Computed values

Calculations on bis(ethylbenzene)molybdenum adsorbed on a full inhibitor layer of (dimethylamino)trimethylsilane (bound by SiMe3(NMe2) + H* → SiC3H9* + C2H7N; 2.8 per nm²), less one molecule per cell, on amorphous SiO2 with 4.1 OH per nm² (1.45 nm² cell) with transition-state theory on r²SCAN+rVV10 (remark: not checked against measurements; one patch of a glass that a learned potential made; the slab has a lower form; with estimated vibrations) yield a Arrhenius activation energy of molecular desorption (250 °C) of 0.75 eV, a log10 of the prefactor of molecular desorption in s⁻¹ (250 °C) of 18.4, a log10 of the rate constant of molecular desorption in s⁻¹ (150 °C) of 9.4, a log10 of the rate constant of molecular desorption in s⁻¹ (250 °C) of 11.2 and a log10 of the rate constant of molecular desorption in s⁻¹ (350 °C) of 12.3.